Task: estimate the PBEsol result for N3Nb2Ta in Immm.
Answer: density of states within about 0.2 eV of the Fermi level 0.448 states/eV per atom

Q: What does LDA give for Al2RhRu in P4/mmm?
A: The density of states within about 0.2 eV of the Fermi level is 0.393 states/eV per atom and the mean Fermi velocity is 5.933 10⁵ m/s.

Task: estimate the LDA result for TaPbSe2 in P-6m2 (+4.5% shear strain between [0001] and [1-100]).
Answer: density of states within about 0.2 eV of the Fermi level 0.441 states/eV per atom and mean Fermi velocity 4.834 10⁵ m/s

Task: estimate the PBE result for TaWMoNi in F-43m.
Answer: density of states within about 0.2 eV of the Fermi level 1.128 states/eV per atom and mean Fermi velocity 2.779 10⁵ m/s

Task: estimate the rev-vdW-DF2 result for AuO2 in Cmcm (+1.5% biaxial strain in the (001) plane).
Answer: density of states within about 0.2 eV of the Fermi level 0.772 states/eV per atom

Q: What does PBE give for NiSi in P63/mmc?
A: The density of states within about 0.2 eV of the Fermi level is 0.452 states/eV per atom, the mean Fermi velocity is 6.833 10⁵ m/s and the energy relative to the Pmmn structure is 55.55 meV/atom.

Q: What does PBEsol give for InPb4PdY2 in P4/mmm?
A: The density of states within about 0.2 eV of the Fermi level is 0.505 states/eV per atom.

Q: What does PBEsol give for layered LiNiO2?
A: The density of states within about 0.2 eV of the Fermi level is 0.590 states/eV per atom, the mean Fermi velocity is 1.655 10⁵ m/s, the spin polarisation near the Fermi level is 99.89 % and the largest spin moment on one atom is 0.736 μB.

Q: What does r2SCAN give for CGeSiSn in P3m1?
A: The density of states within about 0.2 eV of the Fermi level is 0.046 states/eV per atom.

Task: estimate the PBEsol result for a sheet of HfSn2Te8Zr.
Answer: density of states within about 0.2 eV of the Fermi level 0.384 states/eV per atom

Task: estimate the PBE result for O6PbRu2Sr in I-42m (+1% equibiaxial strain in (001), other strain components zero).
Answer: density of states within about 0.2 eV of the Fermi level 0.483 states/eV per atom, spin polarisation near the Fermi level -35.61 %, largest spin moment on one atom 1.002 μB, energy relative to the unstrained cell 2.587 meV/atom and mean in-plane stress, positive in tension 3.442 GPa

Task: estimate the PBE result for NbNiSi4 in Amm2 (under an applied pressure of 4 GPa).
Answer: density of states within about 0.2 eV of the Fermi level 0.530 states/eV per atom

Task: estimate the PBE result for C15 Zn2Zr in Fd-3m.
Answer: density of states within about 0.2 eV of the Fermi level 1.236 states/eV per atom

Q: What does LDA give for Al5Co in P4/mmm?
A: The density of states within about 0.2 eV of the Fermi level is 0.446 states/eV per atom.

Q: What does PBE give for B19 IrMo?
A: The density of states within about 0.2 eV of the Fermi level is 0.674 states/eV per atom and the mean Fermi velocity is 5.752 10⁵ m/s.

Q: What does LDA give for NiSi4Ti in R-3m?
A: The density of states within about 0.2 eV of the Fermi level is 0.336 states/eV per atom.

Q: What does PBE give for L11 CuNi in R-3m (remark: doubtful)?
A: The density of states within about 0.2 eV of the Fermi level is 0.842 states/eV per atom.

Q: What does r2SCAN give for Co3Pd in Imm2?
A: The density of states within about 0.2 eV of the Fermi level is 0.805 states/eV per atom, the mean Fermi velocity is 3.644 10⁵ m/s, the spin polarisation near the Fermi level is -69.04 % and the largest spin moment on one atom is 1.927 μB.

Task: estimate the LDA result for MnGaSe2Cl in P2/m (remark: not the ground state).
Answer: density of states within about 0.2 eV of the Fermi level 0.294 states/eV per atom, spin polarisation near the Fermi level 17.64 % and largest spin moment on one atom 4.271 μB

Task: estimate the PBEsol result for MoN5Ti4 in R-3m.
Answer: density of states within about 0.2 eV of the Fermi level 0.420 states/eV per atom

Task: estimate the PBE result for P3Sn in R-3m (under an applied pressure of 2 GPa).
Answer: density of states within about 0.2 eV of the Fermi level 0.226 states/eV per atom

Q: What does optB88-vdW give for Bi2In5P3 in I-4m2 (at the lattice parameters of In5P3Sb2) (remark: doubtful)?
A: The density of states within about 0.2 eV of the Fermi level is 0.029 states/eV per atom.

Task: estimate the r2SCAN+rVV10 result for CoNiPd2 in Pmm2.
Answer: density of states within about 0.2 eV of the Fermi level 0.790 states/eV per atom, mean Fermi velocity 3.760 10⁵ m/s, spin polarisation near the Fermi level -69.83 % and largest spin moment on one atom 2.135 μB

Q: What does PBE+D2 give for S4Se2V3 in P-3m1 (uniaxial strain ε = +0.5% along [11-20]) (remark: doubtful)?
A: The density of states within about 0.2 eV of the Fermi level is 0.759 states/eV per atom.